Calculated properties

## V$_6$Rh$_7$Bi$_7$ (P1, #1)
r²SCAN+rVV10 results
net spin moment: 0.0 μB per atom

## TiIr$_2$O$_7$ (P2$_1$, #4)
r²SCAN+rVV10 results
net spin moment: 0.0 μB per atom